First-principles data

trigonal ScGeTe3 [P-31m, No. 162]; r2SCAN+rVV10; net spin moment: 0.00 Bohr magnetons per atom
La2Cd2Zn15 [R-3m], (0001) surface; r2SCAN; surface energy per unit area: 1.02 J/m2